Simulation summary

gallium(III) arsenide in #216, S_As at the Ga-core Lomer edge dislocation, Burgers vector 1/2⟨110⟩, line along ⟨110⟩, glide plane (001), core structure: 5/7 ring, one defect per 16.0 Å of line
functional: DFT (r2SCAN)
remark: the crystal between the cell's cores is strongly sheared
distance between sulfur and its closest atom in the bulk, charge +1: 2.49 angstrom
Löwdin partial charge of S in the bulk for the +1 charge state: -0.10 e

molybdenum in #229, substitutional S on the Mo site at the 1/2⟨111⟩ 71° mixed dislocation, b = 1/2⟨111⟩, ξ ∥ ⟨111⟩, (110) glide plane, defect repeated periodically every 8.1 Å along the line
functional: DFT (PBEsol)
nearest-neighbor distance of S in the bulk: 2.65 angstrom
Löwdin charge of S in the bulk: -0.08 e